Simulation summary

Task: estimate the PBEsol+D3(BJ) result for rhombohedral MgS2O6 in R3, No. 146.
Answer: conduction-band effective mass 0.80 m_e